Simulation summary

We ran DFT (r2SCAN) on W_V in Co₃V (Pm3̄m) (1-in-8 replacement) and found that its electronic DOS in a window of about ±0.4 eV centered on the Fermi energy is 0.782 states/eV per atom.

We ran vdW-DF-C09 on In₂Pt (Fm3̄m) and found that its electronic DOS in a window of about ±0.4 eV centered on the Fermi energy is 0.388 states/eV per atom.

We ran MVS on a neutral Pd vacancy in PdAu2In (P4/mmm) (32-atom cell) and found that its electronic DOS in a window of about ±0.4 eV centered on the Fermi energy is 0.360 states/eV per atom.

We ran DFT-PBEsol on V_Au⁰ in Cu₄Au₂La₃ (C2/m) (27 atoms/cell) and found that its electronic DOS in a window of about ±0.4 eV centered on the Fermi energy is 0.701 states/eV per atom.

We ran MS0 on Fe_Ti⁰ in IrFeTi₂ (P4/mmm) (32 atoms/cell) and found that its electronic DOS in a window of about ±0.4 eV centered on the Fermi energy is 0.513 states/eV per atom, its spin polarisation near the Fermi level is 32.87 %, its total spin magnetic moment of the cell is 7.2 Bohr magnetons and its highest spin moment of any atom is 2.686 Bohr magnetons.

When Mn_Ti in Rh₅Ti (Cmmm) (1-in-6 replacement) is calculated with DFT (r2SCAN), the electronic DOS in a window of about ±0.4 eV centered on the Fermi energy is 1.011 states/eV per atom, the spin polarisation near the Fermi level is 4.39 %, the total spin magnetic moment of the cell is 2.667 Bohr magnetons and the highest spin moment of any atom is 3.858 Bohr magnetons.

We ran mBEEF on Al₃NbTi₂ (P3̄m1) and found that its electronic DOS in a window of about ±0.4 eV centered on the Fermi energy is 0.640 states/eV per atom.

We ran DFT-PBEsol on FePd2Ni7 (P2/m) and found that its electronic DOS in a window of about ±0.4 eV centered on the Fermi energy is 1.274 states/eV per atom, its spin polarisation near the Fermi level is -55.88 % and its highest spin moment of any atom is 2.780 Bohr magnetons.

We ran hybrid DFT (HSE06) on Cu substituting for Zn in Ti3ZnN (Cmcm) (25% Cu) and found that its electronic DOS in a window of about ±0.4 eV centered on the Fermi energy is 0.468 states/eV per atom.

When SnTaHfS₆ (P3m1) is calculated with HSE06+D3(BJ), the electronic DOS in a window of about ±0.4 eV centered on the Fermi energy is 0.183 states/eV per atom.

When Cu₂Pt₃Ba (P6/mmm) is calculated with DFT (r2SCAN), the electronic DOS in a window of about ±0.4 eV centered on the Fermi energy is 0.479 states/eV per atom.

When Sb_Mo (site 3 of 4) in Mo₇TiN₈ (P6̄m2) (4.76% Sb substitution) is calculated with BLYP, the electronic DOS in a window of about ±0.4 eV centered on the Fermi energy is 0.410 states/eV per atom.

We ran r²SCAN+rVV10+SOC on Y2PdGa7 (P-4m2) and found that its electronic DOS in a window of about ±0.4 eV centered on the Fermi energy is 0.278 states/eV per atom.

We ran DFT-PBEsol on Y₈CP₃S₄ (R3̄m) and found that its electronic DOS in a window of about ±0.4 eV centered on the Fermi energy is 0.264 states/eV per atom.

When Ta₃ZrC₄ (I4/mmm) is calculated with hybrid DFT (HSE06), the electronic DOS in a window of about ±0.4 eV centered on the Fermi energy is 0.250 states/eV per atom.

When V_Nb⁰ (site 2 of 2) in Nb₃Ti₅C₄ (Cm) (24 atoms/cell) is calculated with DFT (LDA), the electronic DOS in a window of about ±0.4 eV centered on the Fermi energy is 0.632 states/eV per atom.

We ran hybrid DFT (HSE06) on WTa₃ (R3̄m) and found that its electronic DOS in a window of about ±0.4 eV centered on the Fermi energy is 0.843 states/eV per atom.

We ran DFT (LDA) on Zr_In in D022 InPd₃ (1-in-8 replacement) and found that its electronic DOS in a window of about ±0.4 eV centered on the Fermi energy is 0.483 states/eV per atom.

When WVB₂ (Amm2) is calculated with rMS-RPBEl, the electronic DOS in a window of about ±0.4 eV centered on the Fermi energy is 0.414 states/eV per atom.

When Zr_Ti in Al₂Co₂Ti (I4/mmm) (1-in-5 replacement) is calculated with DFT (r2SCAN), the electronic DOS in a window of about ±0.4 eV centered on the Fermi energy is 0.726 states/eV per atom, the spin polarisation near the Fermi level is -43.15 %, the total spin magnetic moment of the cell is 18.52 Bohr magnetons and the highest spin moment of any atom is 1.630 Bohr magnetons.

We ran r²SCAN+rVV10 on Zn_Ag in AgFr₂F₆ (Fm3̄m) (1-in-4 replacement) (remark: doubtful: a missing or small moment may come from starting with too little spin, or none) and found that its electronic DOS in a window of about ±0.4 eV centered on the Fermi energy is 0.576 states/eV per atom.

When Al substituting for B (next to 3 N) in B5N4As (Imm2) (1 in 25) is calculated with DFT-PBEsol, the electronic DOS in a window of about ±0.4 eV centered on the Fermi energy is 0.032 states/eV per atom.

We ran DFT (r2SCAN) on Hg_Al (8-fold site) in Al₃Rh₂Nb (P4/mmm) (1-in-12 replacement) and found that its electronic DOS in a window of about ±0.4 eV centered on the Fermi energy is 0.349 states/eV per atom.

We ran SG4 on Sn₃Ag₂La₂ (P2₁/m) and found that its electronic DOS in a window of about ±0.4 eV centered on the Fermi energy is 0.340 states/eV per atom.